Simulation summary

- one O2 molecule on unsupported monolayer 1H-MoS2 with a double S vacancy spanning both faces at the shortest possible distance: rev-vdW-DF2 on r²SCAN+rVV10 geometries (remark: r2SCAN+rVV10 missed its lab check on the few such cases measured; one such state, which may not be the lowest) relative energy of the dissociated chemisorbed state (free-gas reference) -8.51 eV
- perovskite BaZrO3 with 1 Ca for Zr and 1 O vacancy in 8 formula units, lowest arrangement found, stress-free, space group Pm: r²SCAN+rVV10 (remark: not checked against measurements) fractional contribution of oxygen to the valence band edge 0.93, O contribution to the conduction band minimum 0.32, Zr contribution to the conduction band minimum 0.24, Ba contribution to the conduction band minimum 0.23, Ca contribution to the conduction band minimum 0.21
- theta-tantalum nitride (P-6m2), interstitial He (He(i)) diffusion, path: the lowest for long-range travel along one line: r²SCAN (remark: a doubtful electronic state; not checked against measurements) lowest principal component of the activation elastic dipole tensor, transition state minus the orientation average of the ground state (positive if the crystal expands) -3.0 eV, second-largest eigenvalue of the migration dipole tensor P_sad − ⟨Pgs⟩, ground state averaged over its orientations, positive sign for dilation 1.7 eV, highest principal value of the activation elastic dipole tensor (saddle point minus orientation-averaged ground state, positive for expansion) 1.7 eV
- bare hexagonal La2O3(0001), band of the symmetric C-H stretch of CH3 bonded to Si (3 modes per cell) at the reacting site after the step SiMe3(NMe2) → SiMe3* + NMe2*, 1.2 nm² cell: GGA-PBEsol (remark: the product may have lower forms) average length of the stretching bonds 1.107 Å